Simulation summary

| Crystal | Symmetry | Case | measured | Method | Remark | Result |
|---|---|---|---|---|---|---|
| cubic V$_{6}$CoRh | Pm-3 | - | - | MS0 | - | V/N 12.8 Å³/atom |
| trigonal Hf$_{3}$Pt$_{2}$S$_{3}$Se$_{7}$ | P3m1 | neutral platinum vacancy (next to 6 S), 45-atom cell, from the pure elements | - | PET-OMAD-S+D3(BJ) (machine-learned potential) | - | ΔE$_{f}$ 4.23 eV |
| Ni3Sn-type Ni$_{3}$In(0001) surface | - | 6.2 Å film | - | DFT-PBEsol | - | electronic DOS in a window of about ±0.2 eV centered on the Fermi energy 1.364 states/eV per atom; maximum atom-resolved spin moment 0.344 Bohr magnetons |
| Mg2TaN3 | C2/m | (010) surface, 9.2 Å film | - | DFT-PBEsol | - | E$_{surf}$ 3.15 J/m^2 |
| tetragonal ScZrIr$_{2}$ | P4/mmm | - | - | DFT-HSE06 | - | calculated bandgap 0.00 eV |
| rhombohedral Al4C3 | R-3m | - | a = 3.33, c = 24.94 Å (D71) | DFT-r2SCAN | - | unit-cell edge length a 3.334 angstrom; c-axis lattice parameter 24.92 angstrom |
| hexagonal NaBC(11-20) surface | P6$_{3}$/mmc | 5.6 Å film | - | DFT-HSE06 | - | ⟨d$_{NN}$⟩ 1.813 angstrom; slab thickness between the outermost nuclei 5.586 angstrom; minimum nearest-neighbour distance 1.406 angstrom |
| cubic YRhSb | F-43m | - | - | DFT-PBEsol | - | lowest q = 0 optical phonon frequency ν$_{opt}$ (minus sign if imaginary) 123.1 cm⁻¹ |
| MgVCo2 | P4/mmm | - | - | DFT-r2SCAN | - | formation energy from the elements -0.05 eV atom⁻¹ |
| MgPd5Zn2 | I4/mmm | neutral Zn-on-Mg antisite, 32-atom cell | - | HSE12s | - | electronic DOS in a window of about ±0.4 eV centered on the Fermi energy 0.171 states/eV per atom |
| cubic ZrAgZn$_{2}$(110) surface | Fm-3m | 11.3 Å film | - | DFT-HSE06 | - | calculated bandgap 0.00 eV |
| CrRhAs | P-62m | (10-10) surface, 5.5 Å film | - | MACE-MPA-0 (machine-learned potential) | not the ground state | E$_{surf}$ 1.24 J/m^2 |